Task: estimate the DFT-HSE06 result for the point defect Cr_Al[0] in Cr6AlP (Pm-3, #200) (32-atom cell, from the pure elements) (remark: doubtful: it includes the strain energy of another functional's geometry).
Answer: formation energy 2.48 eV

Task: estimate the DFT-PBEsol result for the point defect V_S[0] (next to 2 Sn and 1 Th) in Rb2ThSnS4 (P2/m, #10) (32-atom cell, from the pure elements).
Answer: formation energy 3.58 eV

Q: What does DFT-PBEsol give for the point defect Cd_Mg[0] in Mg2Cd3ZnTe6 (P-4m2, #115) (24-atom cell, from the pure elements)?
A: The formation energy is 0.88 eV.

Task: estimate the DFT-PBEsol result for the point defect V_Mg[0] (site 4 of 4) in Mg4CdTe5 (Cm, #8) (30-atom cell, from the pure elements).
Answer: formation energy 3.87 eV